{"formula": "initially bare Cu(110), then modified (added Cl: 11.2 per nm²)", "case": "recoil ejection of Cu from the surface, kick along the outward normal to the Cu atom, which has 3 Cu-Cu and 3 Cu-Cl bonds to the surface and lies 0.84 Å below the highest atom, 0.72 nm² cell at 0 K", "xc": "r2SCAN", "average Cu–Cu bond distance to the substrate before the kick [Å]": 2.67, "⟨d(Cu-Cl)⟩ to the surface before the kick [Å]": 2.22, "net Bader charge of the kicked copper atom prior to recoil [e]": 0.59, "average Bader charge on the bonded Cl neighbours prior to recoil [e]": -0.53, "average Bader charge on the bonded Cu neighbours prior to recoil [e]": 0.35}
{"formula": "low quartz (silica)", "case": "Hf(Si)–F(O), charge 0, spin 1/2, about C1 symmetry, nucleus: O with 2 Si at 1.61 to 1.62 Å, 1.61 Å from the atom with the most spin", "xc": "r2SCAN on HSE06 geometries", "remark": "this charge is never the stable one", "quadrupolar coupling constant χ of oxygen-17 [MHz]": -5.25, "Voronoi spin population of the atom [electrons]": 0.030}
{"formula": "fluorinated anatase TiO2(101) (10.3 F nm⁻²)", "case": "reaction Ti* + 4 F* + NH3(g) → Ti vacancy + TiF4(NH3)(g) at a top Ti atom (originally bonded to 4 O and 2 F), 1.16 nm² surface cell", "xc": "rev-vdW-DF2//r2SCAN+rVV10", "remark": "not checked against measurements", "overall energy of reaction per atom etched [eV]": 2.10}
{"formula": "wurtzite gallium nitride", "case": "As(i) defect, +3 charge state, 1 × 10²⁰ defects per cm³, excluding scattering by free carriers, isotropic average", "xc": "HSE06 (partly with r2SCAN force constants) + T-matrix and Boltzmann transport", "remark": "the same calculation in r2SCAN missed its lab check on dopants that give free carriers; the defect's scattering is probably a little low", "relative reduction in κph (300 K) [%]": 64, "increase in inverse thermal conductivity at 300 K [m K/kW]": 7.6}
{"formula": "diamond cubic silicon", "case": "Si(i)–As(Si), total magnetic moment 1 μB for q = 0 and 0 μB for q = -1", "xc": "HISS", "remark": "it has rearranged away from the named sites; such values missed their lab check", "Eem^vert (e⁻ capture, initial q = 0) [eV]": 0.27, "optical ionization energy (vertical) for electron detrapping from charge -1 [eV]": 0.55, "vertical emission energy for radiative hole capture at charge state -1 [eV]": 0.86, "vertical photoionization energy for hole emission from charge state 0 [eV]": 1.15}
{"formula": "amorphous mixed oxide of indium, gallium and zinc in the atomic proportions 3:2:1", "case": "O atom (bonded to 1 In, 1 Ga and 1 Zn; 2.92 Å from the defect) at interstitial H (charge +1; as a hydroxyl; nearest metals In at 2.6 Å, In at 2.7 Å, In at 2.7 Å, Ga at 2.8 Å and In at 3.0 Å)", "xc": "HSE06 on r2SCAN geometries", "remark": "such values missed their lab check; a learned potential made the glass", "NQCC C_Q for ¹⁷O [MHz]": -3.55}
{"formula": "amorphous InGaZnO4 with 6.9 OH/nm²", "case": "band of the rock of CH3 bonded to Si (mixed with the antisymmetric Si-C stretch of CH3 bonded to Si; the 3rd highest in wavenumber of 3 such; one mode per cell) at the reacting site before the step O-H* + O-SiMe2(NMe2)* → (O)2SiMe2* + HNMe2 (earlier: SiMe2(NMe2)2 binds at O-H and loses NMe2 as HNMe2), cell area 1.2 nm²", "xc": "PBEsol", "remark": "such values missed their lab check in r2SCAN+rVV10; one small patch, and a learned potential made the glass", "harmonic normal-mode frequency [1/cm]": 666}
{"formula": "HZO (HfZrO4)", "sg": "Pc, monoclinic", "case": "H(i)–Ti(Hf), polar orthorhombic phase, Hf and Zr in alternate (001) planes, charge 0, spin 1/2, about C1 symmetry, nucleus: O with 1 Ti at 2.08 Å, 2 Zr at 2.13 to 2.24 Å and 1 Hf at 2.21 Å, 2.08 Å from the atom with the most spin", "xc": "HSE06", "principal component of A(¹⁷O) with the smallest absolute value [MHz]": -1.88, "intermediate-magnitude principal value of the ¹⁷O hyperfine tensor [MHz]": 4.97, "¹⁷O A-tensor eigenvalue of largest magnitude [MHz]": 5.14, "core-polarization contribution to the ¹⁷O isotropic hyperfine coupling constant [MHz]": 0.46}
{"formula": "gallium zinc oxide (amorphous, 1 Ga per 2 Zn)", "case": "O atom (bonded to 3 Zn; 2.98 Å from the defect) at an O vacancy holding one H (charge -1; as H on metal; the missing O was bonded to 1 Ga and 3 Zn; nearest metals Zn at 1.8 Å, Zn at 1.9 Å, Zn at 1.9 Å, Ga at 2.3 Å and Zn at 3.2 Å)", "xc": "HSE06 on r2SCAN geometries", "remark": "such values missed their lab check; a learned potential made the glass; metals trap two of the electrons, and in HSE06 such forms are almost never as stable as charge +1", "NQCC C_Q for ¹⁷O [MHz]": 4.69}
{"formula": "parallel bilayer of GaSe-type InS in AbbA BccB stacking", "case": "stacking order: bottom → top, anions: uppercase", "xc": "rev-vdW-DF2 with spin-orbit coupling", "remark": "not checked against measurements", "average electrostatic potential at the top-layer atoms relative to the bottom-layer atoms [mV]": 9.5}
{"formula": "monoclinic hafnium oxide", "case": "La(Hf)–Al(Hf), charge -1, spin 1/2, about C1 symmetry, nucleus: O with 1 Al at 1.87 Å, 1 O at 2.11 Å, 1 Hf at 2.13 Å and 1 La at 2.47 Å, with the most spin", "xc": "HSE06", "remark": "this charge is never the stable one", "isotropic ¹⁷O HFCC [MHz]": -69.7, "A_dip(¹⁷O) (A∥ = A_iso + 2A_dip) [MHz]": -78.4, "quadrupolar coupling constant χ of oxygen-17 [MHz]": -7.43, "EFG asymmetry parameter η": 0.75, "Voronoi spin population of the atom [electrons]": 0.482, "s-projected spin magnetization within the atom's PAW sphere [electrons]": 0.012}
{"formula": "amorphous mixed oxide of indium, gallium and zinc in the atomic proportions 2:1:1", "case": "O atom (neighbours Zn at 1.97 Å (which has 4 O), In at 2.09 Å (5 O), In at 2.16 Å (4 O), In at 2.39 Å (6 O); 3.8 Å from the defect) at an O vacancy (charge +1; the missing O was bonded to 2 In, 1 Ga and 1 Zn; nearest metals Ga at 2.2 Å, Zn at 2.2 Å, In at 2.4 Å, In at 2.7 Å and In at 3.2 Å)", "xc": "r2SCAN", "remark": "a learned potential made the glass; this form is never the stable one in HSE06", "s-projected atomic spin population (PAW sphere) [electrons]": 0.011, "p-orbital spin population in the atom's PAW sphere [electrons]": 0.107}
{"formula": "the aqueous cleavage of the Ge-O bond of GeF3-OGe(OH)3 (a cluster model of GeO2) by HF2⁻", "case": "3 further explicit waters, etchant at 1 mol/L, associative path", "xc": "r2SCAN-D4/SMD//B3LYP-D4", "remark": "this method missed its lab check", "largest free energy barrier at 25 °C measured from the reactants or any preceding on- or off-pathway minimum [kJ/mol]": 51.1, "common logarithm of the transition-state theory (TST) rate per bond per second in 1 molar etchant at 25 °C": 3.8}
{"formula": "amorphous mixed oxide of indium, gallium and zinc in the atomic proportions 1:1:2", "case": "O atom (bonded to 2 In and 2 Zn; 3.54 Å from the defect) at an O vacancy (charge +2; the missing O was bonded to 4 In; nearest metals In at 2.3 Å, In at 2.4 Å, In at 2.4 Å, Zn at 2.8 Å and In at 3.3 Å)", "xc": "HSE06 on r2SCAN geometries", "remark": "such values missed their lab check; a learned potential made the glass; includes a lasting rearrangement of the glass", "NQCC C_Q for ¹⁷O [MHz]": 1.92}
{"formula": "gallium zinc oxide (amorphous, 2 Ga per 1 Zn)", "case": "O atom (bonded to 2 Ga and 1 Zn; 2.46 Å from the defect) at interstitial H (charge +1; as a hydroxyl; nearest metals Ga at 2.3 Å, Zn at 2.4 Å, Ga at 2.5 Å, Ga at 2.5 Å and Zn at 2.6 Å)", "xc": "r2SCAN", "remark": "such values missed their lab check; a learned potential made the glass", "NQCC C_Q for ¹⁷O [MHz]": 5.39, "EFG asymmetry parameter η": 0.46}
{"formula": "cation-codoped polar orthorhombic ZrO2 containing Y (6.25% of cation sites) and Mo (3.12% of cation sites)", "case": "zero external stress, random alloy modelled by one Zr29Y2MoO64 SQS", "xc": "HSE06", "remark": "not checked against measurements", "K_VRH [GPa]": 173, "shear modulus (Voigt–Reuss–Hill average) [GPa]": 95}
{"formula": "16-formula-unit anatase TiO2 cell containing 2 Nd_Ti and 1 oxygen vacancy (V_O)", "case": "most favorable arrangement found, cell and ions relaxed, space group Pm, axes referred to ideal anatase, a ≤ b", "xc": "LDA", "remark": "the same calculation in r2SCAN+rVV10 missed its lab check; the anatase cell is partly reconstructed; functionals give different space groups; the cell is polar, so this may be a frozen ferroelectric's response", "soft phonon frequency for polarization along a [1/cm]": 36, "b-axis soft-mode frequency [1/cm]": 265, "soft-mode frequency along the c axis [1/cm]": 316, "relative contribution of the soft mode to the lattice dielectric constant along a": 0.34, "soft-mode fraction of the ionic dielectric constant along b": 0.25, "fractional soft-mode contribution to ε_ion along c": 0.14}
{"formula": "reaction Ti(N(CH3)2)4* → Ti(CH3NCH2)(N(CH3)2)3* + H* on Si-terminated C54-TiSi2(111) precovered with 3.9 N(CH3)2 per nm²", "case": "surface cell area 1.82 nm²", "xc": "harmonic transition-state theory on r2SCAN+rVV10//rev-vdW-DF2", "remark": "the same calculation in rev-vdW-DF2 missed its lab check on clean surfaces' barriers; the search may have missed a lower arrangement of the layer; may be too fast, as any rise to the separated fragments isn't counted", "log10 of the rate constant of the forward reaction in s⁻¹ at 200 °C": -4.2, "log10 of the rate constant of the forward reaction in s⁻¹ at 300 °C": -1.4, "log10 of the rate constant of the forward reaction in s⁻¹ at 400 °C": 0.7, "log10 of the reactive sticking coefficient at 300 °C, neglecting site blocking by the layer": -14.6}
{"formula": "the reaction CHCHCHC* → CCHCHC* + H* on Pt(111)", "xc": "rev-vdW-DF2", "remark": "not checked against measurements", "reaction energy for separately adsorbed reactants and products [eV]": -0.17}
{"formula": "amorphous mixed oxide of indium, gallium and zinc in the atomic proportions 2:1:3", "case": "O atom (bonded to 1 In, 1 Ga and 2 Zn; 3.45 Å from the defect) at two interstitial H from a split H2 (charge 0; as one H on metal and a hydroxyl; the metals nearest to either H are Zn at 1.7 Å, Zn at 1.8 Å, Zn at 2.2 Å, In at 2.6 Å and In at 2.8 Å)", "xc": "r2SCAN", "remark": "such values missed their lab check; a learned potential made the glass", "NQCC C_Q for ¹⁷O [MHz]": -1.98, "EFG asymmetry parameter η": 0.88}
{"formula": "aqueous SiF3-OSi(OH)3 + H3PO4 reaction (Si–O cleavage, SiO2 cluster model)", "case": "extra explicit waters: 6, etchant: 1 M, mechanism: associative", "xc": "PBE0-D3(BJ)/SMD//B3LYP-D4", "remark": "this method missed its lab check; no saddle was found, so a constrained structure stands in for it", "ΔG of TS1 for Si-O bond formation at 25 °C with respect to the separate reactants [kJ/mol]": 22.5}
{"formula": "zircon-type ZrSiO4", "case": "P(Si)–N(O), charge -1, spin 1/2, about C1 symmetry, nucleus: O with 1 Si at 1.61 Å and 2 Zr at 2.19 to 2.22 Å, 2.22 Å from the atom with the most spin", "xc": "r2SCAN on HSE06 geometries", "remark": "this charge is never the stable one; the sign means little, as η is near 1", "quadrupolar coupling constant χ of oxygen-17 [MHz]": -2.53}
{"formula": "amorphous mixed oxide of indium, gallium and zinc in the atomic proportions 5:1:3", "case": "O atom (neighbours Zn at 2.00 Å (which has 4 O), In at 2.18 Å (6 O), In at 2.22 Å (6 O), In at 2.25 Å (5 O)), non-defective cell, melt-quench realization 5, spectrum broadened by 1 eV, photon energies calibrated using the experimental ZnO peak", "xc": "LAK with a full core hole on r2SCAN geometries", "remark": "not checked against measurements; a learned potential made the glass", "oxygen K-edge photoabsorption cross section at peak 1 of 2 [Mb]": 0.78, "σ_abs at O K-edge peak 2 of 2 [Mb]": 0.96}
{"formula": "gaseous W(OH)2Br3", "xc": "ωB97M-V//ωB97X-D3(BJ)", "ground-state spin multiplicity": 2}